At the WC level, cubic RbMgCl3 (+1% biaxial strain in the (110) plane, other dimensions held) (remark: without LO-TO splitting) shows a top zone-centre optical mode of 280 cm-1.

At the HSEsol level, L12 Mn3Ge (+1% biaxial strain in the (001) plane) (remark: doubtful; without LO-TO splitting) shows a top zone-centre optical mode of 229 cm-1.